Computed values

rev-vdW-DF2 run on SrRu2As2 (I4/mmm) finished: V/N = 19.6 A^3/atom
r2SCAN run on NiSrSi3 (#107) finished: V/N = 17.0 A^3/atom
HSE06 run on LiRhGeO4 (Imma) finished: V/N = 10.3 A^3/atom
r2SCAN run on Sc5O7 (#12) finished: V/N = 10.9 A^3/atom
r2SCAN run on GaZnHf (#187) finished: V/N = 16.6 A^3/atom
r2SCAN run on Sc2O2Se (P-3m1) finished: V/N = 14.3 A^3/atom
r2SCAN+rVV10 run on In3SbTe3 (#214) finished: V/N = 30.9 A^3/atom
r2SCAN run on HfRb2Te3O12 (#166) finished: V/N = 15.1 A^3/atom
r2SCAN run on ErBiO3 (R3c) finished: V/N = 15.5 A^3/atom
r2SCAN run on IrBa2SiO6 (#225) finished: V/N = 11.9 A^3/atom
r2SCAN0 run on BaAl2O7B2 (#155) finished: V/N = 14.7 A^3/atom
r2SCAN+rVV10 run on SrGa3Ge (I4mm) finished: V/N = 21.2 A^3/atom
r2SCANh run on Ta4Ag2O11 (#167) finished: V/N = 12.0 A^3/atom
r2SCAN run on Zn2Mg4La (#136) finished: V/N = 22.5 A^3/atom
r2SCAN run on Rh3SrAs2 (#74) finished: V/N = 17.8 A^3/atom
r2SCAN run on InCuGeSe4 (#82) finished: V/N = 25.7 A^3/atom